DFT results

Nb8As5P2Se (P1), far pair; DFT (PBE); shortest distance between the two Se atoms 4.822 Å